Computed values

* Fe2(TeO3)3 in Pnma: r²SCAN+U energy offset ΔE to the next same-spin valence band 0.00 eV
* double perovskite Sr$_{2}$NiTeO$_{6}$ in C2/m: r²SCAN+U energy offset ΔE to the next same-spin valence band 0.00 eV